DFT results

compound, symmetry, method, volume [Å³/atom]
Ca2AgN, R3m, DFT (r2SCAN), 20.5
ScZrAg, C2/m, DFT (r2SCAN), 21.2
Zn3Al9S16, "R3m, no. 160", DFT (r2SCAN), 18.0
MgPt3(SO4)6, "R3, no. 146", DFT (r2SCAN), 12.9